Computed values

According to HSE06, CuPt-ordered In2PAs (space group R3m) has a cell volume per atom of 27.1 Å³/atom.
According to PET-MAD-S 1.6 (machine-learned potential), MgHg2WN4 (space group I-42m) has a G_Hill of 35.58 GPa, an aggregate Young's modulus Y (VRH) of 96.17 GPa, an elastic stiffness c11 of 144.9 GPa, an elastic stiffness c12 of 87.58 GPa, an elastic stiffness c13 of 89.71 GPa and an elastic stiffness c33 of 147.8 GPa.
At the HISS level, LiGaSTe (space group I212121) shows an electron band mass of 0.35 m_0.
According to vdW-DF2, ordered Mg0.75Zn0.25O (space group Pmmm) ((001) in-plane biaxial strain of -1.2%) has a ΔE vs. the undeformed cell of 3.082 meV atom⁻¹ and a half-trace of the in-plane stress tensor (compression negative) of -4.036 GPa.
At the HISS level, BaSrPdAg (space group F-43m) shows an elastic stiffness c44 of 9.27 GPa, a ν_H of 0.322, a polycrystalline longitudinal sound velocity of 2.778 km s⁻¹, an isotropic aggregate V_S of 1.425 km s⁻¹ and an elastic-constant Debye temperature T_D of 151.8 K.
According to B1WC, LuScCu2O2Te2 (space group P4mm) has a calculated E_g of 1.39 eV.
At the HSE06 level, BaMg3La2 (space group P4/mmm) shows a mean density of states in a window of roughly ±0.4 eV centred on E_F of 0.818 states/eV per atom.
At the PBEsol level, TaRhNi (space group P63/mmc) shows a cell volume per atom of 13.7 Å³/atom.
According to optB86b-vdW, Co3Zn (space group P-6m2) has a mean density of states in a window of roughly ±0.2 eV centred on E_F of 1.027 states/eV per atom, a Fermi-surface average of v_F of 2.545 10⁵ m/s, a spin polarization near E_F of -55.46 % and a largest atomic spin magnetic moment of 1.532 μB.
According to mBEEF, NaLiSc2Te4 (space group I-4) has a calculated minimum direct band gap of 2.525 eV.
At the HSE06 level, Sr3CaBr8 (space group I4/mmm) shows a D_calc of 3.942 g/cm^3, an average distance from each atom to its closest neighbor of 3.149 Å, a unit-cell parameter a of 7.350 Å, a lattice parameter c of 14.70 Å and an average distance from the Br site to its 10 nearest neighbors of 3.478 Å.
At the LDA level, PbSi3CGe3 (space group Amm2) shows a cell volume per atom of 18.2 Å³/atom.